DFT results

[DFT-r2SCAN] CaPdAs2 (space group Cmcm): plasma frequency = 2.77 eV, rms Fermi velocity = 5.93 ×10⁵ m/s, resistivity times mean free path = 40.1 ×10⁻¹⁶ Ω m², lowest plasma frequency = 2.54 eV, highest plasma frequency = 2.99 eV, resistivity times mean free path along best axis = 36.7 ×10⁻¹⁶ Ω m²
[DFT-r2SCAN] tetragonal Rh8In (space group I4/mmm): plasma frequency = 4.56 eV, rms Fermi velocity = 2.84 ×10⁵ m/s, resistivity times mean free path = 7.64 ×10⁻¹⁶ Ω m², lowest plasma frequency = 4.44 eV, highest plasma frequency = 4.79 eV, resistivity times mean free path along best axis = 6.78 ×10⁻¹⁶ Ω m²
[r²SCAN+rVV10] Ba4Bi2N (space group I4/mmm): plasma frequency = 2.25 eV, rms Fermi velocity = 4.03 ×10⁵ m/s, resistivity times mean free path = 44.2 ×10⁻¹⁶ Ω m², lowest plasma frequency = 0.73 eV, highest plasma frequency = 2.71 eV, resistivity times mean free path along best axis = 31.4 ×10⁻¹⁶ Ω m²
[DFT-r2SCAN] CrB-type ThRh: plasma frequency = 5.42 eV, rms Fermi velocity = 6.57 ×10⁵ m/s, resistivity times mean free path = 11.6 ×10⁻¹⁶ Ω m², lowest plasma frequency = 4.49 eV, highest plasma frequency = 6.16 eV, resistivity times mean free path along best axis = 9.08 ×10⁻¹⁶ Ω m²
[DFT-r2SCAN] tetragonal Ni2PtSi2 (space group P4/mbm): plasma frequency = 2.75 eV, rms Fermi velocity = 5.17 ×10⁵ m/s, resistivity times mean free path = 35.6 ×10⁻¹⁶ Ω m², lowest plasma frequency = 2.62 eV, highest plasma frequency = 2.81 eV, resistivity times mean free path along best axis = 34.4 ×10⁻¹⁶ Ω m²
[DFT-r2SCAN] La2RhPt6B (space group R-3m): plasma frequency = 3.72 eV, rms Fermi velocity = 4.06 ×10⁵ m/s, resistivity times mean free path = 15.5 ×10⁻¹⁶ Ω m², lowest plasma frequency = 3.69 eV, highest plasma frequency = 3.73 eV, resistivity times mean free path along best axis = 15.0 ×10⁻¹⁶ Ω m²
[DFT-r2SCAN] orthorhombic Sc2Ag (space group Pnma): plasma frequency = 1.64 eV, rms Fermi velocity = 1.90 ×10⁵ m/s, resistivity times mean free path = 38.7 ×10⁻¹⁶ Ω m², lowest plasma frequency = 1.21 eV, highest plasma frequency = 2.02 eV, resistivity times mean free path along best axis = 28.9 ×10⁻¹⁶ Ω m²
[DFT-r2SCAN] monoclinic V4MnAl (space group C2/m): plasma frequency = 2.16 eV, rms Fermi velocity = 1.73 ×10⁵ m/s, resistivity times mean free path = 20.0 ×10⁻¹⁶ Ω m², lowest plasma frequency = 1.75 eV, highest plasma frequency = 2.62 eV, resistivity times mean free path along best axis = 14.5 ×10⁻¹⁶ Ω m²
[DFT-r2SCAN] tetragonal Sr2MgAg2 (space group P4/mbm): plasma frequency = 4.27 eV, rms Fermi velocity = 5.89 ×10⁵ m/s, resistivity times mean free path = 17.4 ×10⁻¹⁶ Ω m², lowest plasma frequency = 3.93 eV, highest plasma frequency = 4.43 eV, resistivity times mean free path along best axis = 16.4 ×10⁻¹⁶ Ω m²
[DFT-r2SCAN] Hf4AuAlN2 (space group P-6m2): plasma frequency = 3.60 eV, rms Fermi velocity = 5.08 ×10⁵ m/s, resistivity times mean free path = 20.4 ×10⁻¹⁶ Ω m², lowest plasma frequency = 2.01 eV, highest plasma frequency = 4.18 eV, resistivity times mean free path along best axis = 15.5 ×10⁻¹⁶ Ω m²
[DFT-r2SCAN] tetragonal CsOsIrP2 (space group I-4m2): plasma frequency = 2.80 eV, rms Fermi velocity = 5.64 ×10⁵ m/s, resistivity times mean free path = 36.7 ×10⁻¹⁶ Ω m², lowest plasma frequency = 0.53 eV, highest plasma frequency = 3.41 eV, resistivity times mean free path along best axis = 25.0 ×10⁻¹⁶ Ω m²
[DFT-r2SCAN] Y2Cu3Zn5 (space group P-4m2): plasma frequency = 5.82 eV, rms Fermi velocity = 6.54 ×10⁵ m/s, resistivity times mean free path = 9.98 ×10⁻¹⁶ Ω m², lowest plasma frequency = 3.95 eV, highest plasma frequency = 6.56 eV, resistivity times mean free path along best axis = 7.78 ×10⁻¹⁶ Ω m²